Formula; Space group; Case; lab value; Functional; Remark; Result
AuPd8Sn6; R-3, #148; -; -; PET-OMat-S (machine-learned potential); -; lowest ω_opt(Γ) (< 0 if imaginary) 27.94 cm^-1
Nb2VPd9; P4/mmm; neutral V-on-Nb antisite, 24-atom cell; -; DFT (r2SCAN); doubtful; "DOS near EF (about ±0.4 eV) 0.541 states/eV per atom; DOS spin polarization near EF 56.58 %"
Ta2RuNiSi2; R3m; -; -; hybrid DFT (HSE06); -; calculated lowest direct band-gap energy E_dir 1.367 eV
Nb2Te; P4/nmm, #129; -; -; PBEsol+DMFT; -; calculated energy gap 0.00 eV
GdO4Ru; P2_1/c, #14; (0 0 1) face, 3.6 Å film; -; PBEsol+SOC; not the ground state; ionization energy 4.63 eV
Hf3IrRu2; P4/mmm, #123; neutral Ru-on-Ir antisite defect (Ru_Ir), 24-atom cell, from the pure elements; -; MACE-MPA-0 (machine-learned potential); -; E_form 0.16 eV
CCr2LaSi2; P4/mmm, #123; -; -; PBEsol+DMFT; -; "highest long-lived on-site d-electron moment in the paramagnetic (PM) phase 0.627 μ_B; largest equal-time local magnetic moment of any d shell 1.991 μ_B"
AlO3Sc perovskite; -; Mo on the Al site (Mo_Al), 1 in 8; -; AK13; -; "net spin magnetisation per cell 2.999 μ_B; largest single-site spin moment (m_max) 2.521 μ_B"
CoNi3; P-6m2, #187; -; Co0.25Ni0.75 (alloy, fcc, Fm-3m): saturation moment per atom 0.876 μB (298 K); hybrid DFT (HSE06); doubtful: the cells may be in different spin or electronic states, so their differences needn't come from the stated change; magnetization M 1.11 Bohr magnetons per atom
Mn2NPY; Cmcm, #63; (1 0 0) face, 5.4 Å film; -; HSE12s; -; magnetization M 1.81 Bohr magnetons per atom
NbPtS4; P-3m1; Sb substituting for S (next to 3 Nb), 1 in 16; -; GFN1-xTB (tight binding); doubtful: it relaxed to a cell whose proportions differ from the given one's by over 8%; DOS near EF (about ±0.4 eV) 0.672 states/eV per atom
Cr3GaSe8Zn2; R-3m, #166; neutral Se vacancy defect (Vac_Se) (next to 2 Cr, 1 Ga and 1 Zn), 28-atom cell, from the pure elements; -; DFT (r2SCAN); not the ground state; E_form 3.00 eV
Y6NiBr10; P-1; (001) surface, 8.3 Å film; -; r²SCAN+rVV10; -; ionization energy 4.06 eV
AgAl2CuTe4; I-42m, #121; -; -; DFT (r2SCAN); -; "a 6.097 Å; length of lattice vector c 12.46 Å"
Ag2F6Pt; R-3, #148; Zn on the Ag site (Zn_Ag), 1 in 8; -; DFT (r2SCAN); -; "calculated widest DOS gap near the Fermi level EF 1.496 eV; calculated gap between the highest occupied and lowest unoccupied levels 0.000 eV"
TiMoNi2Al4; Pmm2; neutral Al vacancy (next to 6 Al, 2 Mo, 2 Ni and 2 Ti), 32-atom cell, from the pure elements; -; BLYP; doubtful: it includes the strain energy of another functional's geometry; E_form 1.05 eV
Li2Tl; Cmcm, #63; -; -; AM05; -; DOS near EF (about ±0.4 eV) 0.296 states/eV per atom
AuSe3SrY; P2_1/m, #11; -; -; DFT (LDA); -; conduction-band effective mass 0.19 m_e
Si8Ge3Sn5; P1; neutral Si vacancy (site 1 of 8), 32-atom cell, from the pure elements; -; DFT (LDA); doubtful: it includes the strain energy of another functional's geometry; E_form 1.96 eV
FeO6RuSr; P312, #149; (11-20) face, 7.6 Å film; -; DFT (r2SCAN); -; "average distance from each atom to its closest neighbor 1.865 Å; distance between the top and bottom atomic planes of the slab 7.504 Å; separation of the closest pair of atoms 1.659 Å"
BiF5Sr; C2/c, #15; (1 1 0) face, 8.4 Å film; -; hybrid DFT (HSE06); -; surface energy σ 0.29 J/m2
Al4AsInP2Sb2; Imm2, #44; -; -; DFT (r2SCAN); -; "directionally averaged hole effective mass (harmonic mean) 0.317 m_e; ΔE_mix vs. Imm2 InAl4AsSb4 and Imm2 InAl4AsP4 43.05 meV atom⁻¹"
Al5GaNi6; Cmmm, #65; neutral Ga-on-Ni antisite defect (Ga_Ni) (next to 6 Al and 2 Ga), 36-atom cell; -; DFT (r2SCAN); -; DOS near EF (about ±0.4 eV) 0.371 states/eV per atom
AgAlSe2; P3m1, #156; (11-20) face, 7.4 Å film; -; hybrid DFT (HSE06); -; ionization energy 6.41 eV
NiSi2V2; C2/m, #12; (0 0 1) face, 7.6 Å film; -; PET-OMat-S (machine-learned potential); -; surface energy σ 2.19 J/m2
Ir2Lu5; C2/c, #15; (0 0 1) face, 7.0 Å film; -; hybrid DFT (HSE06); -; DOS near EF (about ±0.2 eV) 0.645 states/eV per atom
CP3S4Y8; R-3m, #166; neutral Y interstitial (Y_i), 32-atom cell; -; DFT-PBEsol; -; DOS near EF (about ±0.4 eV) 0.356 states/eV per atom
O6Ta2Ti; P4_2/mnm, #136; -; -; DFT-PBEsol; doubtful; "c44 93.46 GPa; Poisson's ratio (Voigt–Reuss–Hill average) 0.318; longitudinal sound velocity vl (polycrystalline) 6.341 km s⁻¹; transverse sound velocity vt of the polycrystalline aggregate 3.273 km s⁻¹; θD^el 485.9 K"
PtSe2Te2Zr; P3m1, #156; neutral Zr vacancy defect (Vac_Zr) (next to 6 Se), 36-atom cell, from the pure elements; -; hybrid DFT (HSE06); doubtful: it includes the strain energy of another functional's geometry; E_form 6.92 eV
AsMgRu; P-62m, #189; (10-10) face, 11.6 Å film; -; DFT (r2SCAN); -; DOS near EF (about ±0.2 eV) 0.572 states/eV per atom
Fe2Ir; C2/m, #12; (0 0 1) face, 11.7 Å film; -; DFT (r2SCAN); -; magnetization M 2.31 Bohr magnetons per atom
NpOSe; P4/nmm; (100) surface, 7.6 Å film; -; SOGGA; -; largest single-site spin moment (m_max) 3.322 μ_B